Calculated properties

We ran optB88-vdW//rev-vdW-DF2 on an adsorbate layer of C6H6 on Si-terminated C54-type TiSi2(111) (1.36 nm² cell) (remark: not checked against measurements) and found that its average E_ads at 0.7 adsorbates/nm², negative for exothermic adsorption is -0.57 eV, its average E_ads at 1.5 adsorbates/nm², negative for exothermic adsorption is -0.60 eV, its average E_ads at 2.2 adsorbates/nm², negative for exothermic adsorption is -0.62 eV and its average E_ads at 2.9 adsorbates/nm², negative for exothermic adsorption is -0.67 eV.
We ran r2SCAN+rVV10//rev-vdW-DF2 on cod/Ir(111) (1.03 nm² cell, cod: 1,5-cyclooctadiene) (remark: not checked against measurements; at best metastable in rev-vdW-DF2; a forced packing, past saturation) and found that its average E_ads at 4.8 adsorbates/nm², negative for exothermic adsorption is 0.40 eV.